{"compound": "monoclinic SnTeS4", "space_group": "P2/m", "method": "the RPA on formation and cohesion (on r²SCAN's orbitals)", "E_coh (RPA) [eV per atom]": 2.92}
{"compound": "rhombohedral CoYSi2", "space_group": "R-3m", "method": "the RPA on formation and cohesion (on r²SCAN's orbitals)", "E_coh (RPA) [eV per atom]": 5.07}
{"compound": "monoclinic tetraboron carbide", "space_group": "Cc", "method": "the RPA on formation and cohesion (on r²SCAN's orbitals)", "E_coh (RPA) [eV per atom]": 6.03, "RPA formation energy [eV per atom]": -0.14, "experiment": "B4C (R-3m): cohesive energy = 3020 kJ/mol, formation enthalpy = -71.13 kJ/mol (298 K)"}
{"compound": "tetragonal Ti4CaO9", "space_group": "P4/n", "method": "the RPA on formation and cohesion (on r²SCAN's orbitals)", "E_coh (RPA) [eV per atom]": 6.17}
{"compound": "orthorhombic SnY", "space_group": "Cmcm", "method": "the RPA on formation and cohesion (on r²SCAN's orbitals)", "E_coh (RPA) [eV per atom]": 4.68}
{"compound": "tetragonal IrFeTi2", "space_group": "P4/mmm", "method": "the RPA on formation and cohesion (on r²SCAN's orbitals)", "E_coh (RPA) [eV per atom]": 5.78}
{"compound": "orthorhombic Ru3MoP2", "space_group": "Pmc21", "method": "the RPA on formation and cohesion (on r²SCAN's orbitals)", "E_coh (RPA) [eV per atom]": 5.96, "RPA formation energy [eV per atom]": -0.50}
{"compound": "hexagonal IrCo", "space_group": "P-6m2", "method": "the RPA on formation and cohesion (on r²SCAN's orbitals)", "E_coh (RPA) [eV per atom]": 5.81}
{"compound": "tetragonal Sr3Ge2O7", "space_group": "I4/mmm", "method": "the RPA on formation and cohesion (on r²SCAN's orbitals)", "E_coh (RPA) [eV per atom]": 5.09, "RPA formation energy [eV per atom]": -2.63}
{"compound": "triclinic Si3B22C4", "space_group": "P1", "method": "the RPA on formation and cohesion (on r²SCAN's orbitals)", "E_coh (RPA) [eV per atom]": 5.74, "RPA formation energy [eV per atom]": -0.06}
{"compound": "Sb(BF4)F4", "space_group": "Cmcm", "method": "the RPA on formation and cohesion (on r²SCAN's orbitals)", "E_coh (RPA) [eV per atom]": 3.89, "RPA formation energy [eV per atom]": -2.48}
{"compound": "hexagonal cobalt monocarbide", "space_group": "P63/mmc", "method": "the RPA on formation and cohesion (on r²SCAN's orbitals)", "E_coh (RPA) [eV per atom]": 4.97}
{"compound": "Ti5Si3C", "space_group": "P63/mcm", "method": "the RPA on formation and cohesion (on r²SCAN's orbitals)", "E_coh (RPA) [eV per atom]": 5.63}
{"compound": "orthorhombic B6S", "space_group": "Pbcm", "method": "the RPA on formation and cohesion (on r²SCAN's orbitals)", "E_coh (RPA) [eV per atom]": 5.49, "RPA formation energy [eV per atom]": -0.31}
{"compound": "monoclinic BaB3C2N", "space_group": "C2/c", "method": "the RPA on formation and cohesion (on r²SCAN's orbitals)", "E_coh (RPA) [eV per atom]": 5.99, "RPA formation energy [eV per atom]": -0.63}
{"compound": "(C6H16O3N2)Cl2·H2O", "space_group": "P1", "method": "the RPA on formation and cohesion (on r²SCAN's orbitals)", "E_coh (RPA) [eV per atom]": 3.84, "RPA formation energy [eV per atom]": -0.53}
{"compound": "orthorhombic Mo2TiN4", "space_group": "Pbcn", "method": "the RPA on formation and cohesion (on r²SCAN's orbitals)", "E_coh (RPA) [eV per atom]": 6.05}
{"compound": "rhombohedral B3AsO6", "space_group": "R3", "method": "the RPA on formation and cohesion (on r²SCAN's orbitals)", "E_coh (RPA) [eV per atom]": 5.70}
{"compound": "orthorhombic lithium scandium oxide", "space_group": "Pnma", "method": "the RPA on formation and cohesion (on r²SCAN's orbitals)", "E_coh (RPA) [eV per atom]": 5.81, "RPA formation energy [eV per atom]": -3.24}
{"compound": "monoclinic BiPt2Sc5", "space_group": "C2/c", "method": "the RPA on formation and cohesion (on r²SCAN's orbitals)", "E_coh (RPA) [eV per atom]": 5.08, "RPA formation energy [eV per atom]": -0.91}
{"compound": "fluorite-type CoSi2", "space_group": "Fm-3m", "method": "the RPA on formation and cohesion (on r²SCAN's orbitals)", "E_coh (RPA) [eV per atom]": 4.70, "experiment": "cohesive energy = 341.1 kcal/mol (latent heat of sublimation)"}
{"compound": "Mg2CoRh5B2", "space_group": "P4/mbm", "method": "the RPA on formation and cohesion (on r²SCAN's orbitals)", "E_coh (RPA) [eV per atom]": 5.08}